La3Si2 [P4/mbm] was studied in PET-OMat-S (machine-learned potential), where its ΔHf equals -0.63 eV atom⁻¹. Within PET-OMAD-S+D3(BJ) (machine-learned potential), NaTaS3 [R3c] is found to have a ΔHf of -1.05 eV atom⁻¹. CoPt2Si6 [Immm] was studied in GGA-PBEsol, where its ΔHf equals -0.56 eV atom⁻¹. Within optB88-vdW, ScZnInC2 [P-4m2] is found to have a ΔHf of 0.44 eV atom⁻¹. Within GGA-PBEsol, ScGaO3 [C2/m] is found to have a ΔHf of -2.81 eV atom⁻¹. Within GGA-PBE, TaMoC2 [R-3m] (remark: doubtful: it includes the strain energy of another functional's geometry) is found to have a ΔHf of -0.30 eV atom⁻¹. Pb2Sn3C5 [C2] was studied in GGA-PBE, where its ΔHf equals 1.02 eV atom⁻¹. Within r2SCAN+D3(BJ)-ATM, ZrPtS2Se2 [P2/m] is found to have a ΔHf of -1.03 eV atom⁻¹. Eu2Nd3Ni2 [C2/c] was studied in PBE+U, where its ΔHf equals -0.13 eV atom⁻¹. AlNbP2I2 [P2/m] was studied in PBE+D3(BJ), where its ΔHf equals -0.26 eV atom⁻¹. Within GGA-PBEsol, Mn3AlC [Pm-3m] is found to have a ΔHf of -0.25 eV atom⁻¹. TiTa [Cmmm] was studied in r²SCAN (remark: doubtful: it includes the strain energy of another functional's geometry), where its ΔHf equals 0.08 eV atom⁻¹. FeNiB2 [Imma] was studied in GGA-PBE (remark: doubtful: it includes the strain energy of another functional's geometry), where its ΔHf equals -0.31 eV atom⁻¹. TaPtSe4 [P2/m] was studied in DFT-LDA (remark: doubtful: it includes the strain energy of another functional's geometry), where its ΔHf equals -0.46 eV atom⁻¹. ordered W0.5Mo0.5S2 [R3m] was studied in LAK (remark: doubtful: it includes the strain energy of another functional's geometry), where its ΔHf equals -0.89 eV atom⁻¹. MgHgO2 [P3m1] was studied in SevenNet-l3i5 (machine-learned potential), where its ΔHf equals -1.33 eV atom⁻¹. Within DFT-LDA, ordered SnSr0.5Ca0.5Nb2O6 [I4/mmm] is found to have a ΔHf of -2.68 eV atom⁻¹. Within GGA-PBE, CaAg3 [I4/mmm] (remark: doubtful: it includes the strain energy of another functional's geometry) is found to have a ΔHf of -0.20 eV atom⁻¹. NiZrO3 [R3c] was studied in GGA-PBEsol, where its ΔHf equals -2.34 eV atom⁻¹. KScMg2F8 [Cm] was studied in GGA-PBE, where its ΔHf equals -3.44 eV atom⁻¹. CuCoAsO4 [Cmcm] was studied in PBE+U, where its ΔHf equals -1.33 eV atom⁻¹. FePtPd6 [Cmcm] was studied in PET-OMat-S (machine-learned potential), where its ΔHf equals -0.07 eV atom⁻¹. Within GGA-PBE, ordered PbZr0.5Hf0.5O3 [P4mm] is found to have a ΔHf of -2.51 eV atom⁻¹. Within GGA-PBE, SnSiN2O [Cc] is found to have a ΔHf of -0.90 eV atom⁻¹.